We ran LAK on r²SCAN geometries on an In atom (bonded to 5 O; to 6 O without the defect; 2.21 Å from the defect) at an O vacancy (charge +2; the missing O was bonded to 1 In and 2 Ga; nearest metals In at 2.2 Å, Ga at 2.4 Å, Ga at 3.2 Å, In at 3.7 Å and Ga at 3.8 Å) in amorphous InGaZnO_x (In/Ga/Zn molar ratio 3/2/1) (remark: such values missed their lab check, which had only other elements; a learned potential made the glass) and found that its ¹¹⁵In quadrupolar coupling constant C_Q is 325 MHz.
We ran HSE06 on r²SCAN geometries on an In atom (bonded to 6 O; 3.30 Å from the defect) at an O vacancy with one H 5.5 Å away (charge +1; as H on metal; the missing O was bonded to 1 In and 2 Ga; the metals nearest to the vacant site are Ga at 1.8 Å, Ga at 2.1 Å, In at 2.3 Å, Ga at 2.8 Å and Ga at 3.3 Å) in amorphous InGaZnO_x (In/Ga/Zn molar ratio 2/3/1) (remark: such values missed their lab check, which had only other elements; a learned potential made the glass) and found that its ¹¹⁵In quadrupolar coupling constant C_Q is -256 MHz.
When an In atom (bonded to 6 O; 3.31 Å from the defect) at interstitial H (charge -1; as a hydroxyl; nearest metals Zn at 2.2 Å, In at 2.3 Å, In at 2.4 Å, In at 2.6 Å and Zn at 2.7 Å) in amorphous In-Zn oxide (In:Zn = 2:1) is calculated with HSE06 on r²SCAN geometries (remark: such values missed their lab check, which had only other elements; a learned potential made the glass; it may ionize in a larger cell; metals trap two of the electrons, and in HSE06 such forms are almost never as stable as charge +1; includes a lasting rearrangement of the glass), the ¹¹⁵In quadrupolar coupling constant C_Q is -115 MHz.
We ran HSE06 on r²SCAN geometries on an In atom (bonded to 6 O at 2.12 to 2.29 Å) in non-crystalline In-Ga oxide of metal composition In:Ga = 2:1 (defect-free, melt-quenched sample 7) (remark: such values missed their lab check, which had only other elements; a learned potential made the glass) and found that its ¹¹⁵In quadrupolar coupling constant C_Q is 144 MHz.